With PBEsol, we obtain for Au₄S₆SeTe in P1, No. 1 a volume of 22.8 Å3/atom.